Simulation summary

With r2SCAN, we obtain for Sr2Pt(OH)8 (space group P2_1/c, #14) a per-axis rms displacement of Sr atoms from equilibrium at 0 K of 0.042 angstrom, a per-axis rms displacement of Pt atoms from equilibrium at 0 K of 0.029 angstrom, a per-axis rms displacement of O atoms from equilibrium at 0 K of 0.064 angstrom and a per-axis rms displacement of H atoms from equilibrium at 0 K of 0.136 angstrom.

With r2SCAN, we obtain for omega-hafnium a per-axis rms displacement of Hf atoms from equilibrium at 0 K of 0.031 angstrom.

Calculations on Pd3(AsO4)2 (space group P-1, #2) (temp. 600 K) with r2SCAN yield a median free path of the heat carriers of 29 nm, a thermal-conductivity-weighted median phonon group velocity of 2.6 km/s and a thermal-conductivity-weighted median phonon lifetime of 9.2 ps.

Calculations on Sr2MnSi2O7 (space group P-421m) with r2SCAN+U yield a gravimetric heat capacity (T = 300 K) of 0.546 kJ/(kg K).